DFT results

- SnRhHfLi (F-43m, No. 216): r2SCAN reciprocal of the direction-averaged inverse hole effective mass 0.557 m₀, Voigt–Reuss–Hill shear modulus 73.11 GPa, VRH Young's modulus 186.9 GPa, elastic modulus C11 202.7 GPa, elastic modulus C12 109.2 GPa
- TiSiC2 (R3m): SevenNet-0 (machine-learned potential) (remark: without LO-TO splitting) highest phonon wavenumber at q = 0 (without LO–TO splitting) 830 cm-1
- ZnCdHg4S2Se4 (Cm), +4.5% biaxial strain in the (100) plane: r2SCAN lattice parameter a 6.990 Å, lattice parameter b 13.33 Å, lattice parameter c 7.243 Å, crystal density 6.694 g/cm3, ⟨dNN⟩ 2.550 Å, shortest bond length from S to its first coordination sphere 2.353 Å
- AlGaPSb (P3m1, No. 156), sheared by +2.25% between the [0001] and [11-20] axes: PET-MAD-S 1.6 (machine-learned potential) lowest Γ-point phonon frequency excluding acoustic modes (imaginary reported as negative) 62.31 cm-1
- Sn6V2Nb (C222, No. 21): SOGGA computed bandgap energy 0.00 eV
- NbRhCo4 (F-43m), spins parallel: PBEsol lattice parameter a 6.586 Å, crystal density 10.03 g/cm3, ⟨dNN⟩ 2.456 Å
- Ti3Co5Al4 (Pmm2), +4.5% biaxial strain in the (010) plane: PBEsol lattice parameter a 2.988 Å, lattice parameter b 3.922 Å, lattice parameter c 13.66 Å, crystal density 5.666 g/cm3, ⟨dNN⟩ 2.503 Å, shortest bond length from Al to its first coordination sphere 2.465 Å
- PtSn2ZrSe8 (P2/m, No. 10): PET-OMat-S+D3(BJ) (machine-learned potential) bulk modulus B 37 GPa